Simulation summary

| Formula | Symmetry | System | Theory | Remark | Result |
|---|---|---|---|---|---|
| ditantalum boride | I4/mcm, No. 140 | under biaxial strain of +4.5% in the (001) plane, other dimensions fixed | r²SCAN | - | DOS within ~0.2 eV of EF 0.480 states/eV per atom; E(ε) − E(0) 95.58 meV/atom; avg. in-plane stress (+ = tension) 22.87 GPa |
| C₅Si₂Ti₂W | R3m, No. 160 | - | SCAN | - | DOS within ~0.2 eV of EF 0.325 states/eV per atom |
| Al₃Pt₄Y₂Zn | P4̄m2, No. 115 | - | SCAN | - | DOS within ~0.2 eV of EF 0.445 states/eV per atom |
| BiIn₄S₃ | I4/mmm, No. 139 | under an applied pressure of 6 GPa | BEEF-vdW | - | DOS within ~0.2 eV of EF 0.348 states/eV per atom |
| V3Mo2 | R-3m | - | r²SCAN | - | DOS within ~0.2 eV of EF 0.821 states/eV per atom |
| AgIn₂Ni₂Pd | Cmmm, No. 65 | - | MS0 | - | DOS within ~0.2 eV of EF 0.586 states/eV per atom |
| CaLa2Ag6 | P6/mmm | -2.4% uniaxial strain along [11-20] | OFR2 | - | DOS within ~0.2 eV of EF 0.712 states/eV per atom |
| Fe2Pd3Pt2Ni | Amm2 | on the lattice of Fe2Co3Pt2Ni | r²SCAN | - | DOS within ~0.2 eV of EF 0.619 states/eV per atom; DOS spin polarization near EF -31.62 %; maximum local spin moment 3.114 μB |
| Fe₃Mn₄Ni | Fmmm, No. 69 | - | vdW-DF | - | DOS within ~0.2 eV of EF 1.572 states/eV per atom; DOS spin polarization near EF 26.31 %; maximum local spin moment 2.216 μB |
| Fe₇Ni | Pmmm, No. 47 | under biaxial strain of -2.25% in the (001) plane, other dimensions fixed | DFT-LDA | - | DOS within ~0.2 eV of EF 1.244 states/eV per atom; DOS spin polarization near EF -9.81 %; maximum local spin moment 2.535 μB |
| TiPd4Ge3 | I4/mmm | - | GGA-PBEsol | - | DOS within ~0.2 eV of EF 0.390 states/eV per atom; G_Hill 20.23 GPa; E_VRH 58.14 GPa; elastic constant C11 214.5 GPa; elastic constant C12 124.3 GPa; elastic constant C13 137.8 GPa |
| I₆PbPd | R3̄m, No. 166 | (0001) biaxial strain, ε = +1.5% | HSE | doubtful: the k-mesh, or the interpolation on it, may be too coarse | DOS within ~0.2 eV of EF 0.106 states/eV per atom |
| Lu2AsTe | P63/mmc | on the lattice of Sc2AsTe | GGA-PBEsol | - | DOS within ~0.2 eV of EF 0.382 states/eV per atom; G_Hill 62.91 GPa; E_VRH 160.1 GPa; elastic constant C11 170.7 GPa; elastic constant C12 78.79 GPa; elastic constant C13 94.59 GPa |
| Co₅CuNi₂ | Cmmm, No. 65 | in the Pt₂Co₅Cu lattice | HSE | - | DOS within ~0.2 eV of EF 0.281 states/eV per atom; DOS spin polarization near EF -14.44 %; maximum local spin moment 2.184 μB |
| KNp2Se6 | Immm | - | r²SCAN | - | DOS within ~0.2 eV of EF 0.479 states/eV per atom; DOS spin polarization near EF 99.88 %; maximum local spin moment 3.417 μB |
| Co₃PtSi₄Zr₂ | P4̄m2, No. 115 | - | vdW-DF2 | - | DOS within ~0.2 eV of EF 0.590 states/eV per atom |